First-principles data

The reaction O-[C6H15Si]* + MoO2Cl2 → O-MoOCl2(O[C6H15Si])* at a full inhibitor layer of butyl(dimethylamino)dimethylsilane (bound by SiMe2(nBu)(NMe2) + H* → SiC6H15* + C2H7N; 2.1 per nm²) on amorphous SiO2 with 4.1 OH per nm² (1.45 nm² cell, gas at 10 Pa) was studied in transition-state theory on r²SCAN+rVV10 (remark: not checked against measurements; one patch of a glass that a learned potential made; the product can fall back, so it assumes a further step that takes 1 s; the slab has a lower form; with estimated vibrations), where its lg(r$_{net}$ / s⁻¹) per site, competing pathways excluded, T = 250 °C equals -13.5, its lg(r$_{net}$ / s⁻¹) per site, competing pathways excluded, T = 400 °C equals -10.6 and its lg(r$_{net}$ / s⁻¹) per site, competing pathways excluded, T = 550 °C equals -10.4.